Sc<sub>6</sub>IrCo<sub>5</sub> (010) (space group Cmmm, no. 65) (19.7 Å slab) was studied in BEEF-vdW, where its vacuum work function equals 4.1 eV. Cs<sub>K</sub> in potassium hexafluoroiridate(IV) (space group P-3m1, no. 164) (sublattice concentration 1/6) was studied in HISS (remark: doubtful: the cells may differ in a second way, such as a distortion that only some of them made, so their differences needn't come from the stated change), where its computed largest gap near E<sub>F</sub> equals 3.379 eV, its computed HOMO-LUMO energy gap ΔE<sub>HL</sub> equals 3.379 eV and its highest spin moment of any atom equals 0.639 Bohr magnetons. An ultrathin sheet of Hf<sub>3</sub>S<sub>2</sub>SeTe<sub>3</sub> (space group R3, no. 146) (number of layers: 1) was studied in HSE06+D3(BJ) (remark: doubtful: this k-mesh is coarse for a metal), where its IP equals 5.0 eV. NbMoS2Se2 (space group P-1) was studied in GFN1-xTB (tight binding), where its density of states within about 0.4 eV of the Fermi energy equals 0.672 states/eV per atom. NaLi<sub>2</sub>Sc<sub>6</sub>Nb<sub>3</sub>N<sub>12</sub> (space group Fmm2, no. 42) was studied in r2SCAN+D3(BJ), where its cell volume per atom equals 11 A^3/atom. ordered CdTe<sub>0.75</sub>Se<sub>0.25</sub> (space group P-43m, no. 215) was studied in bond-order (force field), where its highest Gamma-point phonon wavenumber of the calculated cell equals 204.4 cm^-1 and its mixing enthalpy with respect to F-43m CdSe and F-43m CdTe equals 9.449 meV per atom. Within r²SCAN, neutral Kr<sub>i</sub> in anticotunnite cesium sulfide (48-atom simulation cell) is found to have a largest displacement of a host atom of 2.117 angstrom. Zn<sub>3</sub>S<sub>2</sub>Se (space group Pm, no. 6) was studied in SCAN+rVV10, where its computed largest gap near E<sub>F</sub> equals 2.154 eV and its computed HOMO-LUMO energy gap ΔE<sub>HL</sub> equals 2.154 eV. The (11-20) surface of BaIrNiCu (space group R3m) (6.3 Å film) was studied in HSE, where its vacuum work function equals 3.1 eV. Within r²SCAN, La3AgAl3Ge2 (space group P31m) is found to have an a of 7.364 angstrom and a c lattice constant of 4.479 angstrom. Within LDA, Ag<sub>Rh</sub> in V<sub>3</sub>RhAu (space group I4mm, no. 107) (sublattice concentration 1/5) is found to have a density of states within about 0.4 eV of the Fermi energy of 0.902 states/eV per atom. Ti6MoW3Rh2 (space group I4mm) was studied in GGA-PBEsol, where its density of states within about 0.4 eV of the Fermi energy equals 0.960 states/eV per atom and its mixing enthalpy with respect to P4/mmm Ti<sub>3</sub>Mo<sub>2</sub>Rh and P4/mmm Ti<sub>3</sub>W<sub>2</sub>Rh equals 0.695 meV per atom. Within r2SCAN+rVV10, the (100) surface of MnPdNiGa (space group I-4m2) (9.5 Å film) is found to have a net magnetic moment μ of 1.2 Bohr magnetons per atom. V5FeC2 (space group Pmn21) was studied in r²SCAN, where its cell volume per atom equals 11 A^3/atom. Within r2SCAN+SOC, Ti<sub>Ta</sub> (site 3 of 3) in ordered Ta<sub>0.75</sub>Nb<sub>0.25</sub>Mo (space group P4/mmm, no. 123) (sublattice concentration 1/12) is found to have a substitutional energy of 0.4 eV. ZrTiAg (space group P4/nmm, no. 129) was studied in TM (remark: doubtful: it includes the strain energy of another functional's geometry), where its E<sub>f</sub> equals 0.0 eV per atom. As<sub>2</sub>S<sub>2</sub>Se (space group P2<sub>1</sub>/c, no. 14) was studied in rVV10 (remark: doubtful: it relaxed to a cell whose proportions differ from the given one's by over 8%), where its reciprocal of the direction-averaged inverse hole effective mass equals 0.698 m_e. In<sub>Ga</sub> in Be<sub>2</sub>CuGaTe<sub>4</sub> (space group I-42m, no. 121) (sublattice concentration 1/4) was studied in HSE (remark: doubtful: it includes the strain energy of another functional's geometry), where its substitutional energy equals 0.2 eV. Au<sub>3</sub>Zn<sub>13</sub> (space group Amm2, no. 38) was studied in MS0 (remark: doubtful), where its density of states within about 0.4 eV of the Fermi energy equals 0.264 states/eV per atom. Within r2SCAN+D3(BJ), neutral Bi<sub>i</sub> in InBi<sub>2</sub>Te<sub>4</sub> (space group R-3m, no. 166) (28-atom simulation cell) is found to have a density of states within about 0.4 eV of the Fermi energy of 0.240 states/eV per atom. Within r²SCAN, ZnAu2GeS4 (space group Pmn21) is found to have a calculated density of 6.282 g/cm3, a mean nearest-neighbour distance of 2.276 angstrom, an a of 7.527 angstrom, a lattice constant b of 7.152 angstrom, a c lattice constant of 6.483 angstrom and an average distance between Zn and its 6 nearest neighbours of 2.593 angstrom. A (001)-oriented slab of VSiO<sub>3</sub> (thickness ≈ 10 Å, indices referred to the ordered cell, Se substituted for the outermost O) was studied in HISS, where its net magnetic moment μ equals 0.5 Bohr magnetons per atom. Within r²SCAN, Ga<sub>2</sub>Mg<sub>5</sub>Bi (space group I4/mmm, no. 139) is found to have a cell volume per atom of 21 A^3/atom. Si<sub>Al</sub> (next to 2 P and 2 Sb) in In<sub>2</sub>AlPSb<sub>2</sub> (space group Cm, no. 8) (sublattice concentration 1/6) was studied in PET-MAD-S 1.6 (machine-learned potential), where its substitutional energy equals 1.5 eV. Within rVV10, I substituting for Te (site 1 of 3) in WMoSTe3 (space group Cm) (1 in 12) (remark: doubtful: it relaxed to a cell whose proportions differ from the given one's by over 8%) is found to have a total spin magnetic moment of the cell of 0.556 Bohr magnetons and a highest spin moment of any atom of 0.205 Bohr magnetons. Within r²SCAN, MgCdZn6S8 (space group P-42m) is found to have an a of 5.484 angstrom and a c lattice constant of 10.97 angstrom. Within optPBE-vdW, neutral Ca<sub>As</sub> in Ca<sub>3</sub>AsP<sub>2</sub> (space group P-62m, no. 189) (36-atom simulation cell) (remark: doubtful) is found to have a total spin magnetic moment of the cell of 0.001 Bohr magnetons and a highest spin moment of any atom of 0.000 Bohr magnetons. Within PBEsol+DMFT, Cd substituting for Al in TiCu2Al (space group Fm-3m) (1 in 8) is found to have a max. long-lived d moment (PM state) of 0.155 Bohr magnetons and a highest instantaneous on-site magnetic moment of the d electrons of 1.676 Bohr magnetons. Hf<sub>Lu</sub> in LuAuAl (space group P31m, no. 157) (sublattice concentration 1/9) was studied in vdW-DF2 (remark: doubtful: it includes the strain energy of another functional's geometry), where its substitutional energy equals 0.9 eV. Within HSE, Co<sub>3</sub>PdNi<sub>2</sub> (11-20) (space group P3m1, no. 156) (5.1 Å slab) is found to have a highest spin moment of any atom of 2.313 Bohr magnetons. Within r²SCAN, Ca<sub>4</sub>Pt<sub>3</sub> (10-11) (space group R-3m, no. 166) (8.3 Å slab) is found to have a vacuum work function of 2.5 eV. The (10-10) surface of TaMoSi (space group P-62m) (6.0 Å film) was studied in r²SCAN, where its mean nearest-neighbour distance equals 2.555 angstrom, its vertical distance between the film's topmost and bottommost nuclei equals 4.342 angstrom and its minimum distance between any two atoms equals 2.409 angstrom.